β-GaS in P63/mmc by rMS-RPBEl => theoretical widest gap near the Fermi level 1.913 eV, theoretical gap between filled and empty levels 1.913 eV [observed: band gap 2.5 eV]
LaO<sub>4</sub>V in I4<sub>1</sub>/a, tetragonal, Cl<sub>O</sub>, x_Cl = 12.5% by revTPSS => net spin moment of the cell 1 μB, largest spin moment on one atom 0.892 μB
(110) CaHgP<sub>2</sub>Sr surface in Cmc2<sub>1</sub>, orthorhombic, 12.3-Å-thick slab by r2SCAN => ionization potential 3.18 eV
(100) Ni<sub>3</sub>Ta<sub>2</sub> surface in P4/nmm, tetragonal, 4.7-Å-thick slab by HSE06 => theoretical band gap 0.00 eV